Simulation summary

* Rb2CdFCl3 [Immm]: DFT-PBEsol ΔH_f -1.88 eV/atom
* YSc2Al [P4mm], (110)-oriented surface, 9.4 Å thick film: HSEsol electron work function 3.13 eV